First-principles data

| compound | space group | theory | ρ_calc [g/cm3] | avg. NN distance r_NN [Å] | lattice parameter along the a axis [Å] | lattice parameter c [Å] | average distance from S to its 6 nearest neighbors [Å] | average distance from Se to its 6 nearest neighbors [Å] |
|---|---|---|---|---|---|---|---|---|
| BaPb3Se3S | I4/mmm | HSE | 6.998 | 3.040 | 6.266 | 24.85 | 3.105 | 3.131 |